Calculations on Ag3Hf2F14 [P-1] with r²SCAN yield a largest local moment of 0.61 μB and a μ_0M of 0.00 T.